Computed values

gaseous AuCl(CNMe)⁺, doublet, cation of: chloro(methyl isocyanide)gold by ωB97X-D3(BJ) => Hirshfeld charge on Au 0.42 e, Hirshfeld charge on Cl 0.20 e, Hirshfeld charge on the methyl isocyanide ligand 0.38 e, Hirshfeld spin on Au 0.21, Hirshfeld spin on Cl 0.77, Hirshfeld spin population on the methyl isocyanide ligand 0.02
gaseous AuF2⁻, singlet, anion of: gold difluoride by ωB97X-D3(BJ) => Hirshfeld charge on Au -0.03 e, per-atom F Hirshfeld charge -0.48 e
gaseous AuO⁻, singlet, anion of: gold monoxide by ωB97X-D3(BJ) => Hirshfeld charge on Au -0.33 e, Hirshfeld charge on O -0.67 e
gaseous AuCl(PH3), name: chloro(phosphine)gold by ωB97X-D3(BJ) => Hirshfeld charge on Au 0.15 e, Hirshfeld charge on Cl -0.39 e, Hirshfeld charge of the phosphine ligand 0.24 e